Simulation summary

GGA-PBEsol run on aluminum at the (10-11)[1-210] symmetric tilt grain boundary in hcp ruthenium, solute coverage of one atom per 0.66 nm² (remark: the same calculation in r2SCAN missed its lab check) finished: E_seg at the most favorable segregation site, relative to a substitutional site in bulk Ru (negative if bound) = -0.51 eV